First-principles data

r²SCAN+rVV10 predicts that Hg3Au2S4 (space group Pban) has a ρ of 8.66 g/cm^3, an energy above the convex hull of competing phases of 39 meV atom⁻¹ and a cohesive energy of 2.60 eV/atom.

r²SCANh predicts that Tl2HfTeO6 (space group Fm-3m) has a ΔE_f of -1.74 eV/atom.